Computed values

4-layer stack of H-MoTe2 in AbA BcB CaC AbA stacking, stacking listed bottom to top, anions in uppercase
functional: HSE06 on r2SCAN+rVV10 geometries
remark: not checked against measurements
average electrostatic potential at the atoms of layer 2 relative to those of layer 1 (layers numbered from the bottom): -43.4 mV
average electrostatic potential at the atoms of layer 3 relative to those of layer 2 (layers numbered from the bottom): -53.0 mV
average electrostatic potential at the atoms of layer 4 relative to those of layer 3 (layers numbered from the bottom): -59.2 mV

5-layer stack of BN in Ab Bc Ca Ab Ca stacking, stacking listed bottom to top, anions in uppercase
functional: optB86b-vdW
remark: not checked against measurements
average electrostatic potential at the atoms of layer 2 relative to those of layer 1 (layers numbered from the bottom): 163.2 mV
average electrostatic potential at the atoms of layer 3 relative to those of layer 2 (layers numbered from the bottom): 147.2 mV
average electrostatic potential at the atoms of layer 4 relative to those of layer 3 (layers numbered from the bottom): 138.6 mV
average electrostatic potential at the atoms of layer 5 relative to those of layer 4 (layers numbered from the bottom): -156.9 mV